formula & symmetry & system & theory & result & measured \\
\hline
As4 Ba3 Cd2 Hg2 & P$\bar{3}$m1, No. 164 & - & MACE-MPA-0 (machine-learned potential) & mean atomic volume 30.1 Å3/atom & - \\
Cu3Au-type Ni$_3$Mn & - & - & HSE & min. optical phonon freq. at Γ (imag. as negative) 207.1 cm⁻¹ & - \\
ordered CdS$_{0.5}$Se$_{0.5}$ & P$\bar{4}$m2, No. 115 & - & r2SCAN-L & ΔE$_f$ -0.74 eV per atom & - \\
NbSn3S8 & P-3m1 & - & HSE & calculated energy band gap 0.00 eV & - \\
K3AgO2 & Ibam & - & GGA-PBEsol & calculated min. direct gap 1.867 eV & - \\
Hf1 Li1 Sc2 & P4/mmm, No. 123 & - & HSE & calculated energy band gap 0.00 eV & - \\
potassium iodate (KIO$_3$) & P6$_3$, No. 173 & - & HSE & calculated min. direct gap 5.916 eV & KIO3 (P1): optical gap = 4.02 eV (single crystal, 298 K, optical absorption edge) \\
Co1 Ir1 Ru2 Sc2 & C2/m, No. 12 & - & GGA-PBEsol & bulk elastic modulus 206 GPa & - \\
S1 Sc1 Se3 Tl1 Zn1 & P1, No. 1 & - & HSE & calculated min. direct gap 2.258 eV & - \\
CuIn3N2S2 & P-4m2 & - & r2SCAN+SOC & ΔE$_f$ -0.34 eV per atom & - \\
Mn3 Nb2 Sn1 & R$\bar{3}$m, No. 166 & in the Nb$_2$Mn$_3$Ge lattice & HISS & electronic density of states near the Fermi level (within about 0.2 eV) 0.391 states/eV per atom; DOS spin polarization near E$_F$ -14.35 %; largest atomic spin magnetic moment 4.149 μ_B & - \\
Bi2 Cs2 Sr1 Zn1 & P$\bar{4}$m2, No. 115 & - & LAK & mean atomic volume 44.9 Å3/atom & - \\